Compound & Space group & System & Functional & Remark & Calculated band-gap energy [eV] & measured \\
\hline
alpha-LiAlO2 & R-3m & at 6 GPa & GW (G0W0@PBE) & - & 9.42 & - \\
weberite-type Y$_{3}$TaO$_{7}$ & C222$_{1}$, no. 20 & +2% uniaxial strain along [010], other dimensions held & PBEsol & - & 3.45 & - \\
Cd$_{3}$In$_{2}$GeO$_{8}$ & Cm, no. 8 & +0.75% biaxial strain in the (001) plane & revPBE+D3(BJ) & - & 0.37 & - \\
FeMn3Zn4 & P4/mmm & +1% biaxial strain in the (001) plane & PBE & - & 0.00 & - \\
ZrSnS$_{4}$ & - & two-dimensional crystal, +2% uniaxial strain in its plane, at right angles to a shortest lattice vector & GLLB-SC & - & 1.12 & - \\
BaHfO2F2 & R3m & - & HSE06@PBE & - & 6.37 & - \\
AlTaO$_{4}$ & P$\bar{4}$m2, no. 115 & - & r2SCAN0 & - & 5.65 & - \\
wurtzite InN & P63mc & - & r2SCAN+rVV10 & doubtful: so small a gap may close between the k-points & 0.06 & band gap = 0.7 eV (approximate) \\
Zn$_{4}$SnSiO$_{8}$ & I$\bar{4}$, no. 82 & on the lattice of Zn4GeSiO8 & HSE06@PBE & - & 3.79 & - \\
MnCuCd$_{2}$ & P4/mmm, no. 123 & - & PBE & - & 0.00 & - \\
MoPt$_{2}$Si$_{3}$ & Pmc2$_{1}$, no. 26 & -0.5% uniaxial strain along [001] & PBE & - & 0.00 & - \\
HfSi4C5 & P3m1 & on the lattice of TiSi4C5 & PBEsol & - & 1.27 & - \\
Li$_{2}$RhScO$_{4}$ & P$\bar{3}$m1, no. 164 & - & HSE06 & - & 2.91 & - \\
low cristobalite (SiO$_{2}$) & - & - & HSE06@PBE & - & 7.44 & SiO2 (amorphous, fused silica): band gap = 9.0 eV (298 K) \\
Fe$_{2}$PdMn & P3m1, no. 156 & +1% biaxial strain in the (0001) plane & r2SCAN & not the ground state & 0.00 & - \\
W$_{3}$TaSe$_{6}$Te$_{2}$ & Pmm2, no. 25 & - & PBE+D3(BJ) & - & 0.00 & - \\
ZrNi$_{4}$As$_{2}$ & P4$_{2}$/mnm, no. 136 & - & r2SCAN & - & 0.00 & - \\
Mn$_{3}$Ge & Pm$\bar{3}$m, no. 221 & on the lattice of Ni3Ge & PBE & - & 0.00 & unstrained Mn3Ge (phase not stated): band gap = 0 eV (a metal, no gap) \\
SrSnSe$_{2}$ & Imma, no. 74 & - & PBE & - & 0.42 & - \\
ordered Hf$_{0.25}$Zr$_{0.75}$O$_{2}$ & Pmm2, no. 25 & - & r2SCAN+rVV10 & - & 4.65 & - \\
AlBN$_{2}$ & Amm2, no. 38 & - & HSE06@PBE & - & 4.28 & - \\
BaMgC2O6 & R-3m & - & HSE06@PBE & - & 6.15 & - \\
PdNiGe$_{2}$ & P2$_{1}$/m, no. 11 & on the lattice of PdNiSi2 & PBE & - & 0.00 & - \\
diamond (C) & - & - & PBE0@PBE & - & 5.93 & band gap = 5.4 eV (diamond, 298 K) \\